Calculated properties

crystal, symmetry, system, method, reaction energy for formation from competing phases with the BEEF-vdW functional [meV per atom]
MoZn3, Pm-3m, compare: mixture, BEEF-vdW against the same mixture relaxed again, -1
Co3Ga2, P4/mmm, compare: mixture, BEEF-vdW against the same mixture relaxed again, 26
Pt2HfSi, Cmcm, compare: mixture, BEEF-vdW against the same mixture relaxed again, 28